First-principles data

Crystal, Space group, System, Theory, Remark, E_vac − EF [eV]
CrAl₃, "P6₃/mmc, No. 194", "(0001) facet, 9.1 Å film", PBEsol+SOC, -, 4.43
CaPtSn, P-62m, "(10-10) surface, 19.1 Å film", HSE, -, 3.06
LaAuAs, -, "(11-20) film, about 9 Å thick (on the ordered crystal's own axes)", HSE, -, 4.15
Ge₂C, "I4₁/amd, No. 141", "(1 1 0) facet, 3.7 Å film", r2SCAN+rVV10, -, 4.91
MgRh₂, "P6₃/mmc, No. 194", "(10-10) facet, 8.8 Å film", r2SCAN+rVV10, -, 4.21
Ta5Ru3, P4/mmm, "(110) surface, 4.5 Å film", r²SCAN, -, 4.39
TiCoNi₂Al₂, -, "slab cut parallel to the (010) plane, about 12 Å thick (on the ordered crystal's own axes)", HSE, -, 4.95
Pt₄AgZn₅, "P4/mmm, No. 123", "(1 0 1) facet, 8.4 Å film", GGA-PBEsol, -, 4.56
VAu₃, "P4/nmm, No. 129", "(1 1 0) facet, 6.6 Å film", GGA-PBEsol, -, 5.05
TiPo, "P6₃/mmc, No. 194", "(10-10) facet, 9.7 Å film", r²SCAN, -, 3.86
Ti5Te4, I4/m, "(101) surface, 10.3 Å film", LDA, -, 3.78
Fe₂Zr₂CSi₂, "C2/m, No. 12", "(1 0 0) facet, 7.9 Å film", r²SCAN, doubtful, 3.95
MoRh₅Ga₄, "P4/mmm, No. 123", "(1 1 0) facet, 8.1 Å film", HSE, -, 4.62
Zr₂TiNb₂N₅, "I4mm, No. 107", "(1 1 0) facet, 8.8 Å film", GGA-PBEsol, -, 2.72
CaPtSiGe2, I4mm, "(100) surface, 17.4 Å film", MVS, -, 4.17
U₂Rh₂In, "P4/mbm, No. 127", "(1 0 0) facet, 3.8 Å film", r²SCAN, -, 3.32